Q: What does r²SCAN+rVV10 give for a parallel bilayer of BN in Ab Ab stacking (at +2% biaxial strain, sites lettered from the bottom, anions in capitals) (remark: not checked against measurements)?
A: The energy relative to Ab Bc stacking is 30.37 meV per unit cell and the interlayer gap Δz between the interfacial atomic planes is 3.601 Å.